At the r2SCAN on HSE06 geometries level, interstitial C next to interstitial N in 4H-SiC (space group P63mc) (4H polytype, charge 0, spin 1/2, about C1 symmetry, nucleus: Si with 4 C at 1.85 to 1.91 Å, 2.44 Å from the atom with the most spin, mean of 2 alike) (remark: this charge is never the stable one) shows a Voronoi spin population of the atom of 0.031 electrons.